* MeOH adsorbed on TiN(111), with a full layer of O in the places of the next N, molecularly adsorbed at 1.08 per nm²: r2SCAN+rVV10 (remark: an idealized termination) shortest bond from adsorbate O to surface Ti 2.22 Å, largest Δd(C-O) on adsorption 0.020 Å, largest Δd(O-H) on adsorption 0.005 Å, largest Δd(C-H) on adsorption -0.005 Å